Computed values

Sr₈PdGe₂ (space group C2/m); r²SCAN; magnitude of e²qQ/h at the Ge site: 15.1 MHz; highest NQR transition frequency for Ge: 2.39 MHz
KBaFeF₆ (space group P312); r2SCAN+U shifted to the HSE06 gap; refractive index in the long-wavelength limit: 1.45; clamped-ion dielectric permittivity ε(∞): 2.11; refractive index at a wavelength of 589 nm: 1.46; Δn (long-wavelength limit): 0.009; birefringence at 589 nm: 0.009; Abbe number: 58
Sr₅Pd₂Zn₅ (space group C2/m); r²SCAN; 450 nm reflectance: 51 %; 550 nm reflectance: 63 %; 633 nm reflectance: 66 %; 650 nm reflectance: 67 %
NaReF₈ (space group P4/nmm); r2SCAN shifted to the HSE06 gap; threshold energy for direct absorption of 1 per micrometer: 3.95 eV; computed excess of the optical onset over the energy gap: 0.39 eV; threshold energy for direct absorption of 10 per micrometer: 4.44 eV; direct-transition absorption coefficient α(589 nm): 0.00 per μm; theoretical maximum power conversion efficiency of a 0.5 μm thick solar cell from direct absorption: 0.2 %
PaPt5 (space group F-43m); r²SCAN; DOS at the Fermi level: 0.38 per eV per atom
Mn₃Ni₁₂In (space group P4/mmm); r²SCAN; magnetization: 1.11 T; spin polarization at the Fermi level: -35 %
ScMg₃Co₈ (space group P3m1); r²SCAN; computed band gap: 0.0 eV
Cr3Si-type Mo₃Os; r²SCAN; 450 nm reflectance: 65 %; 550 nm reflectance: 66 %; 633 nm reflectance: 68 %; 650 nm reflectance: 68 %
SrBeAsF (space group P4/nmm); r²SCAN; computed minimum direct band gap: 1.57 eV
Mg3Zr (space group P4/nmm); r²SCAN; energy width ΔE of the hyperbolic window: 0.00 eV; mean imaginary dielectric constant ε₂ due to interband transitions at wavelengths of 800 to 2500 nm: 68
SrPd4Ga2Al (space group R-3m); r²SCAN; energy width ΔE of the hyperbolic window: 0.00 eV; mean imaginary dielectric constant ε₂ due to interband transitions at wavelengths of 800 to 2500 nm: 22
Na₄Pd(PO₄)₂ (space group C2/m); r²SCAN; volume: 13 A^3/atom
C15H14ClN (space group Cc); r2SCAN+rVV10; average electron effective mass: 29.00 m_0
C₂₄H₃₀Cl₂N₆Pd (space group P1̄); HSE06; computed band gap: 4.4 eV
NASICON-type NaTi₂(AsO₄)₃; HSE06; computed minimum direct band gap: 4.33 eV; computed band-gap energy (incl. SOC): 4.33 eV
K₃NpSb₂Te₆ (space group C2/m); r2SCAN+rVV10; ΔEf: -0.9 eV/atom